Simulation summary

ordered Mg₀.₅Zn₀.₅O (Pmc2₁, orthorhombic), C-on-Mg substitution (C(Mg)), atomically ordered alloy; DD-RSH-CAM (remark: this charge state isn't settled); distance from the C atom to its nearest neighbour, O (charge +2): 1.40 Å; displacement of the C atom from the lattice site (charge +2): 0.04 Å; distance from the C atom to its nearest neighbour, O (charge 0): 1.27 Å; displacement of the C atom from the lattice site (charge 0): 1.49 Å